First-principles data

r2SCAN meta-GGA predicts that Mg2AlCSb in P4/mmm has a density of 4.22 g/cm³, an E_hull (compound itself excluded from the hull) of 238 meV/atom, an energy of cohesion of 3.55 eV per atom and a density of states at the Fermi energy of 0.03 per eV per atom.
r2SCAN meta-GGA gives K2MgH4 in I4/mmm a density of 1.63 g/cm³, an E_hull (compound itself excluded from the hull) of -6 meV/atom and an energy of cohesion of 2.17 eV per atom.
r2SCAN meta-GGA gives K2Au3 in Immm a density of 8.22 g/cm³, an E_hull (compound itself excluded from the hull) of -47 meV/atom, an energy of cohesion of 2.76 eV per atom and a density of states at the Fermi energy of 0.21 per eV per atom.
GGA-PBE predicts that Rb2CuVS4 in Fddd has a density of 3.08 g/cm³, an E_hull (compound itself excluded from the hull) of 11 meV/atom and an energy of cohesion of 3.88 eV per atom.
GGA-PBE gives Cs2P3 in Fmmm a density of 3.20 g/cm³, an E_hull (compound itself excluded from the hull) of -58 meV/atom and an energy of cohesion of 2.88 eV per atom.
GGA-PBEsol predicts that Hf3Zr3N in P31m has a density of 10.01 g/cm³ and a density of states at the Fermi energy of 0.98 per eV per atom.
r2SCAN meta-GGA gives BaSrTiGeO6 in R3m a density of 6.16 g/cm³, an E_hull (compound itself excluded from the hull) of 55 meV/atom and an energy of cohesion of 5.86 eV per atom.
r2SCAN+U+rVV10 predicts that MnZrBr6 in R3 has a density of 4.33 g/cm³ and an E_hull (compound itself excluded from the hull) of -6 meV/atom.
r2SCAN meta-GGA predicts that Lu2Fe3Co in R-3m has a density of 10.33 g/cm³, an E_hull (compound itself excluded from the hull) of -32 meV/atom, an energy of cohesion of 4.72 eV per atom and a density of states at the Fermi energy of 0.27 per eV per atom.
r2SCAN meta-GGA predicts that YIn in P4/mmm (NSP calculation) has a density of 6.41 g/cm³, an energy of cohesion of 3.87 eV per atom and a density of states at the Fermi energy of 0.50 per eV per atom.
r2SCAN+rVV10 predicts that LiYSiSe4 in Ama2 has a density of 4.51 g/cm³, an E_hull (compound itself excluded from the hull) of 24 meV/atom and an energy of cohesion of 4.40 eV per atom.
r2SCAN meta-GGA predicts that Pd5Cu3 in Im-3m has a density of 10.90 g/cm³, an E_hull (compound itself excluded from the hull) of 38 meV/atom, an energy of cohesion of 4.08 eV per atom and a density of states at the Fermi energy of 0.73 per eV per atom.
r2SCAN meta-GGA predicts that Rb2CuP in Cmcm has a density of 3.77 g/cm³, an E_hull (compound itself excluded from the hull) of -31 meV/atom and an energy of cohesion of 2.59 eV per atom.
r2SCAN+U gives Ba2La2MnW2O12 in R-3m a density of 7.49 g/cm³ and an E_hull (compound itself excluded from the hull) of 41 meV/atom.
r2SCAN+U gives WMoCl6 in C2 a density of 3.95 g/cm³ and an E_hull (compound itself excluded from the hull) of 0 meV/atom.
r2SCAN meta-GGA predicts that La2YbSb4 in P-4m2 has a density of 6.71 g/cm³, an E_hull (compound itself excluded from the hull) of 97 meV/atom, an energy of cohesion of 3.97 eV per atom and a density of states at the Fermi energy of 0.70 per eV per atom.
GGA-PBE gives YCo3 in R-3m a density of 7.58 g/cm³, an E_hull (compound itself excluded from the hull) of -4 meV/atom, an energy of cohesion of 4.98 eV per atom and a density of states at the Fermi energy of 1.33 per eV per atom.
r2SCAN+U gives CoMnF8 in Imm2 a density of 3.96 g/cm³ and an E_hull (compound itself excluded from the hull) of 34 meV/atom.
GGA-PBE gives OsBi4Br2 in I4/m a density of 7.65 g/cm³, an E_hull (compound itself excluded from the hull) of 75 meV/atom and an energy of cohesion of 3.26 eV per atom.
r2SCAN meta-GGA predicts that K2LaS4Cl in I-42d has a density of 2.76 g/cm³ and an energy of cohesion of 3.96 eV per atom.
r2SCAN meta-GGA gives Lu2ZrO3F4 in Aem2 a density of 8.18 g/cm³, an E_hull (compound itself excluded from the hull) of 22 meV/atom and an energy of cohesion of 6.75 eV per atom.
r2SCAN meta-GGA gives LaRuRhGa3 in P-6m2 a density of 8.55 g/cm³, an energy of cohesion of 4.69 eV per atom and a density of states at the Fermi energy of 0.60 per eV per atom.
r2SCAN meta-GGA gives Mg4Zr5Zn in P4/mmm a density of 4.67 g/cm³, an E_hull (compound itself excluded from the hull) of -2 meV/atom, an energy of cohesion of 3.74 eV per atom and a density of states at the Fermi energy of 0.68 per eV per atom.
r2SCAN meta-GGA gives T′-type La3Ni2O6 a density of 6.90 g/cm³, an E_hull (compound itself excluded from the hull) of 53 meV/atom, an energy of cohesion of 6.25 eV per atom and a density of states at the Fermi energy of 0.17 per eV per atom.